formula & symmetry & theory & bulk modulus [GPa] \\
\hline
AlInGa4P2As4 & C222 & PBEsol & 72 \\
Ni2AgCuIn2 & P3m1 & HSE06 & 118 \\